DFT results

compound; space group; case; functional; average nearest-neighbor distance ⟨dNN⟩ [Å]; separation of the film's two opposite outermost atomic planes [Å]; shortest interatomic contact [Å]
BaAuO2; C2/m; (110) surface, 20.6 Å film; DFT (r2SCAN); 2.156; 19.71; 1.929